{"compound": "NbW2S5Te", "space_group": "Cm", "system": "As_S defect (site 2 of 5), 6.67% As-doped", "method": "r2SCAN+D3(BJ)", "a-axis length [Å]": 12.69, "length of lattice vector b [Å]": 3.307, "unit cell dimension c [Å]": 10.01, "average nearest-neighbor distance at the 3-coordinate dopant site [Å]": 2.558, "relative change in volume per atom [%]": 0.132}